{"formula": "Ta2CrIr", "sg": "P4/mmm", "case": "-3.6% biaxial (001) strain at constant perpendicular cell length", "xc": "PET-OMAD-S (machine-learned potential)", "strain energy [meV per atom]": 69.17, "average of the two in-plane principal stresses (tension taken as positive) [GPa]": -21.84}
{"formula": "NiPtCu8", "sg": "P4/m", "case": "+1.6% biaxial (001) strain at constant perpendicular cell length", "xc": "PET-MAD-S 1.6 (machine-learned potential)", "remark": "without LO-TO splitting", "ω_max(Γ) [cm⁻¹]": 226}
{"formula": "ordered In0.6Ga0.4As0.8P0.2", "sg": "R3m", "xc": "HSE06", "theoretical lowest direct band-gap energy E_dir [eV]": 0.534}
{"formula": "Sm2ZnGa", "sg": "P4/mmm", "xc": "PET-OMat-S (machine-learned potential)", "formation enthalpy [eV atom⁻¹]": -0.46}
{"formula": "Mg2C3", "sg": "Pnnm", "case": "-3.6% biaxial strain in the (001) plane, other dimensions held", "xc": "LDA", "remark": "without LO-TO splitting", "ω_max(Γ) [cm⁻¹]": 1842}
{"formula": "Mg2NBr", "sg": "R3m", "xc": "LDA", "hole eff. mass (directional harmonic avg.) [m_e]": 0.750}
{"formula": "Ti4GeC2S", "sg": "P-6m2", "case": "on the lattice of Hf4GeC2S", "xc": "r2SCAN", "theoretical E_gap [eV]": 0.00}
{"formula": "In2AlP2Sb", "sg": "P3m1", "case": "lattice fixed to that of In2GaP2Sb", "xc": "PBEsol", "remark": "without LO-TO splitting", "ω_max(Γ) [cm⁻¹]": 340}